Calculated properties

α-cristobalite GeO2 (P41212) by PBEsol => B0 20 GPa [experiment: GeO2 (amorphous): bulk modulus = 23 GPa]
CuAg3Si2Se6 (P1), at 1 gigapascals by HSE06 (remark: without LO-TO splitting) => highest Γ-point phonon frequency 469 cm-1
CsKPdO2 (C2/m) by mBEEF => V/N 20.0 A^3/atom
K3OI (Pm-3m) by SevenNet-0 (machine-learned potential) (remark: without LO-TO splitting) => highest Γ-point phonon frequency 221 cm-1
LaYBi2 (R-3m) by r2SCAN+SOC => density of states within about 0.2 eV of the Fermi energy 0.152 states/eV per atom, Fermi-surface average of vF 6.098 10⁵ m/s
half-Heusler TiNiGe (F-43m) by LDA => lowest ω_opt(Γ) (< 0 if imaginary) 253.8 cm-1
MgZr3 (Cmcm) by HSE06 => calculated band gap 0.00 eV
BaSe3 (Aea2) by PBEsol+D3(BJ) => highest zone-center phonon frequency of the computed cell 235.7 cm-1
WNb3C3 (R3m) by r2SCAN => V/N 12.1 A^3/atom
Cr3Mo2WB6 (C2) by LAK (remark: doubtful: it includes the strain energy of another functional's geometry) => heat of formation -0.29 eV per atom
Sr2Cd4AlInSi2 (C2), at 1.5 gigapascals by r2SCAN => longest In bond length in the first coordination shell 3.148 Å, relative volume change -2.642 %
LaAl2SiSn (P3m1) by PET-OMAD-S (machine-learned potential) (remark: without LO-TO splitting) => highest Γ-point phonon frequency 341 cm-1
In4AlPAs4 (Imm2) by HSE06 => conduction-band effective mass 0.06 m_0
HfTiTe4 (Imm2) by r2SCAN (remark: doubtful: the result may have an error that comes from the set-up or the analysis) => average first-shell bond length around the Te site 2.810 Å
W2Nb2Te5Se3 (Pm) by r2SCAN+rVV10 => heat of formation -0.48 eV per atom
La4TeSe3Cl4 (Fmm2) by r2SCAN+D3(BJ) => conduction-band effective mass 1.72 m_0